First-principles data

Task: estimate the DFT-PBEsol result for the band of the O-H stretch of weakly hydrogen-bonded OH bonded to Hf and Si (one mode per cell) at the reacting site after the step Hf-O-H* + AlMe3 → Hf-O-AlMe2* + CH4 (earlier: HfCl4 binds at O-H and loses Cl as HCl, then H2O replaces the grafted group's Cl with OH, releasing HCl (three times)) on (101) surface of α-cristobalite SiO₂ with 4.9 Q³ silanols/nm² (1.6 nm² cell) (remark: not checked against measurements; the product may have lower forms).
Answer: I_IR per cell (E ⊥ surface) 43 km/mol